DFT results

Formula  Case  Method  Mean bond distance of the stretching bonds [Å]
Q³ α-cristobalite SiO2(101) surface (4.9 SiOH nm⁻²)  band of the O-H stretch of hydrogen-bonded OH bonded to Hf and Si (one mode per cell) at the reacting site before the step O-HfCl3* + H2Se → O-HfCl2(SeH)* + HCl (earlier: HfCl4 binds at O-H and loses Cl as HCl), 1.6 nm² cell  rev-vdW-DF2  0.990